With r2SCAN on HSE06 geometries, we obtain for the W<sub>Hf</sub>–Ba<sub>Hf</sub> center in m-hafnium oxide (charge -1, spin 1/2, about C1 symmetry, nucleus: O with 1 W at 2.11 Å and 3 Hf at 2.17 to 2.36 Å, 2.11 Å from the atom with the most spin) a ¹⁷O quadrupole coupling constant of -1.59 MHz and a site spin magnetisation (Voronoi-cell integration) of 0.058 electrons.

With r2SCAN on HSE06 geometries, we obtain for the Zn<sub>Al</sub>–Ga<sub>Al</sub> center in corundum (alumina) (charge +1, spin 1, about C1 symmetry, nucleus: O with 2 Al at 1.85 to 1.94 Å, 1 Zn at 1.92 Å and 1 Ga at 2.08 Å, 2.86 Å from the atom with the most spin) (remark: HSE06, which gave the structure, may spread the hole too far) a ¹⁷O quadrupole coupling constant of -4.91 MHz and a site spin magnetisation (Voronoi-cell integration) of 0.184 electrons.